With GGA-PBE, we obtain for intermetallic LiScAl2 (Fm-3m) a volumetric mass density of 2.46 g/cm3, an E_coh per atom of 3.41 eV atom⁻¹ and a N(E_F) of 0.31 per eV per atom.
Calculations on Cs3CuCl5 (P-1) with r2SCAN+rVV10 (remark: the magnetic order is undecided) yield a magnetization M of 0.11 μB/atom.
With GGA-PBE, we obtain for MnNiAs (P-62m) a magnetization M of 0.00 μB/atom.
With HSE, we obtain for the strontium calcium oxide SrCa4O5 (R-3m) a heat of formation of -2.93 eV atom⁻¹.
With r²SCAN, we obtain for cubic CZr2 a heat of formation of -0.74 eV atom⁻¹.
Calculations on Ge2K5NiO8 (Cc) with r2SCAN+U yield a volume per atom of 18.2 A^3/atom.
Calculations on As2CrO6V (P-31c) with r2SCAN+rVV10 yield a volumetric mass density of 4.47 g/cm3 and an E_compound − E_competing phases of 13 meV/atom.
With GGA-PBE, we obtain for the thulium tantalum oxide TmTa3O6 (P-62m) a heat of formation of -2.72 eV atom⁻¹.
Calculations on intermetallic LiSr2Cd (Fm-3m) with r²SCAN yield a volumetric mass density of 3.52 g/cm3, an E_compound − E_competing phases of 11 meV/atom, an E_coh per atom of 1.73 eV atom⁻¹ and a N(E_F) of 0.94 per eV per atom.
With GW (G₀W₀@r2SCAN), we obtain for Cs2KCoF6 (Fm-3m) a calculated electronic band gap of 5.71 eV.
Calculations on the magnesium niobium nitride MgNb2N4 (Cc) with the RPA on formation and cohesion (on PBEsol's orbitals) yield a compound formation energy from RPA total energies of -0.92 eV atom⁻¹.
Calculations on the thallium bismuth telluride TlBiTe2 (P-3m1) with r2SCAN+rVV10 yield a bulk modulus of 34 GPa.
With HSE, we obtain for KNa2NbO4 (I-42m) a calculated lowest direct bandgap of 6.15 eV.
Calculations on ilmenite-type O3TiZn (R-3) with r²SCAN yield a volumetric mass density of 5.20 g/cm3, an E_compound − E_competing phases of 9 meV/atom and an E_coh per atom of 5.59 eV atom⁻¹. Experiment gives it a density of 5.12 g/cm³ (298 K).
Calculations on the copper nickel tin oxide Cu2NiSnO4 (P2/m) with r2SCAN+U yield a heat of formation of -1.24 eV atom⁻¹.
With r²SCAN, we obtain for B3LuO6 (Ibam) a heat of formation of -2.93 eV atom⁻¹.
With r²SCAN, we obtain for Ag2GeSe4Sr (I222) a volume per atom of 25.8 A^3/atom.
Calculations on CeRhTl5 (P4/mmm) with r²SCAN (remark: the magnetic order is undecided) yield a magnetization M of 0.16 μB/atom.
Calculations on the lithium strontium aluminum arsenide LiSrAlAs2 (I-4m2) with r²SCAN yield a volume per atom of 21.6 A^3/atom.
With r²SCAN, we obtain for BF5Tl2 (I-42m) a heat of formation of -2.40 eV atom⁻¹.
Calculations on FInLi2O2 (Pmmn) with HSE yield a calculated lowest direct bandgap of 4.31 eV.
Calculations on HSSi (R-3) with r²SCAN yield a volume per atom of 20.2 A^3/atom.
With GGA-PBE, we obtain for intermetallic LiTaIrAl (F-43m) a magnetization M of 0.00 μB/atom.
With r²SCAN, we obtain for Sr2NiTeO6 (I4/m) a heat of formation of -2.14 eV atom⁻¹.